Mg₂BiN (R-3m) by HSE06 hybrid DFT => bulk modulus 79 GPa
HfPtNi₂ (P4/mmm) by HSE06 hybrid DFT => bulk modulus 211 GPa